Computed values

MgS2O7 (magnesium pyrosulfate) [P-1, #2] was studied in r²SCAN, where its highest phonon frequency equals 1382 cm-1, its highest longitudinal phonon frequency at gamma equals 1382 cm-1, its mean phonon frequency equals 540 cm-1, its Debye temperature of the mean phonon frequency equals 1036 K, its widest phonon gap equals 234 cm-1 and its zero point energy equals 100.4 meV/atom.
monoclinic strontium orthosilicate was studied in r²SCAN, where its highest phonon frequency equals 1025 cm-1, its highest longitudinal phonon frequency at gamma equals 1025 cm-1, its mean phonon frequency equals 374 cm-1, its Debye temperature of the mean phonon frequency equals 718 K, its widest phonon gap equals 291 cm-1 and its zero point energy equals 69.6 meV/atom.
AgMo(SO4)2 [C2/m, #12] was studied in r2SCAN+U, where its highest phonon frequency equals 1285 cm-1 and its highest longitudinal phonon frequency at gamma equals 1285 cm-1.
CrSiAsO [Pmc21] was studied in r²SCAN (remark: may be too low, without LO-TO splitting), where its highest phonon frequency equals 895 cm-1.
Within r²SCAN, AgCu(SeO4)2 [P-1] is found to have a highest phonon frequency of 903 cm-1, a mean phonon frequency of 371 cm-1, a Debye temperature of the mean phonon frequency of 712 K, a widest phonon gap of 238 cm-1, a zero point energy of 69.0 meV/atom and an isochoric specific heat at 298 K of 0.489 J/(g K).
Within r2SCAN+U, FeAl2O4 [I41/amd] is found to have a highest phonon frequency of 803 cm-1, a highest longitudinal phonon frequency at gamma of 801 cm-1, a mean phonon frequency of 440 cm-1, a Debye temperature of the mean phonon frequency of 843 K, a widest phonon gap of 0 cm-1 and a zero point energy of 81.8 meV/atom. In experiments on FeAl2O4 (spinel, Fd-3m), the Debye temperature is 694.3 K (298 K, from elastic constants, ultrasonic pulse).
Na2Tl2B10O17 [C2/c] was studied in r²SCAN, where its highest phonon frequency equals 1509 cm-1, its highest longitudinal phonon frequency at gamma equals 1498 cm-1, its mean phonon frequency equals 617 cm-1, its Debye temperature of the mean phonon frequency equals 1184 K, its widest phonon gap equals 105 cm-1 and its zero point energy equals 114.8 meV/atom.
Hg4TeSeS2 [I-42m, #121] was studied in r2SCAN+rVV10 (remark: has imaginary modes; may be too low, without LO-TO splitting), where its highest phonon frequency equals 261 cm-1.